formula; theory; principal EFG component V_zz at the P site [×10²¹ V/m²]; quadrupole asymmetry parameter for phosphorus
benitoite-type KCdP₃O₉; r2SCAN; -7.59; 0.89